Formula & Space group & Method & Electronic density of states near the Fermi level (within about 0.2 eV) [states/eV per atom] \\
\hline
NbSiSb & P4/nmm & HSE & 0.124 \\